First-principles data

rev-vdW-DF2//r²SCAN+rVV10 gives the etch step CHF3(g) → CHF2 (on 3 W) + F (on 3 W) (CHF3 breaking its C-F bond) on WC(0001) with W termination, clean (0.88 nm² cell) (remark: not checked against measurements) an adsorption energy before reaction (negative if bound) of -0.16 eV and a reaction energy (from the separated reactants to the product) of -1.68 eV.
optB88-vdW//rev-vdW-DF2 gives the dissociation of adsorbed HCOOH into adsorbed COOH and H on I-precovered Mo(321) (5.4 I atoms per nm²) (1.11 nm² cell) (remark: not checked against measurements; the layer rearranges into a higher form than its reference, and a lower one may exist) a reaction energy (each species adsorbed separately) of -0.54 eV.
rev-vdW-DF2 predicts that TaCl adsorbed on Si-terminated TaSi2(10-12) precovered with 5.2 Cl per nm² (1.53 nm² cell) (remark: the layer rearranges into a higher form than its reference, and a lower one may exist) has a shortest bond from adsorbate Ta to surface Si of 2.46 Å, a shortest bond from adsorbate Ta to surface Ta of 2.98 Å and a Ta-Cl bond length within the adsorbate of 2.30 Å.
r²SCAN+rVV10 predicts that N on the Se site in ordered GeSe0.75S0.25 (space group P-1) (an ordered alloy, on the 2i site with 3 Ge neighbours at a mean 2.56 Å) has a Bader charge of the N atom (defect charge -1) of -1.55 e.
HSE06 on r²SCAN geometries predicts that sodium interstitial in amorphous HfAl2O5 (charge +1, mean over cells) (remark: not checked against measurements; a learned potential made the glass; a lower path may be missing) has a barrier to migrate 10 Å from its lowest site of 2.31 eV.
r²SCAN-D4//ωB97X-D3(BJ) predicts that the gas-phase protolysis Co(Me-amd)2 + HCl → Co(Me-amd)Cl + HMe-amd (HMe-amd: N,N'-dimethylacetamidine, Me-amd: N,N'-dimethylacetamidinate) (remark: the same calculation in ωB97M-V missed its lab check on transition metals' reaction enthalpies) has a reaction enthalpy at 298 K of -38.7 kJ/mol.
PBEsol on HSE06 geometries gives Ca on Zr's site next to Ta on Zr's site in monoclinic ZrO2 (space group P21/c) (charge 0, spin 1/2, about C1 symmetry, nucleus: Zr with 7 O at 2.04 to 2.27 Å, 2.13 Å from the atom with the most spin) (remark: this charge is never the stable one) a quadrupole coupling eQVzz/h of ⁹¹Zr of -13.5 MHz and a net spin on the atom (in its Voronoi cell) of -0.013 electrons.
r²SCAN+rVV10 gives the reaction Si-O + HBr → Si-Br + H-O of one molecule with one Si-O bond in amorphous Hf2Si2O5N2 network (at one 1.6 Å bond picked for a low transition state and for a low product, with the attacked Si bonded to 3 O and 1 N, and the leaving O to 1 Si and 1 Hf at an angle of 137° to the bond) (remark: barely checked against measurements; a learned potential made the glass; other bonds change too; probably about 0.2 eV too low, to judge by coupled cluster on molecules; the search is unsure in glasses with a metal; the highest of 2 saddles; includes the molecule's move from another atom, where it may react more easily; the attacked bond doesn't fully break) an activation barrier (from the molecule's lowest state beside the bond) of 0.41 eV.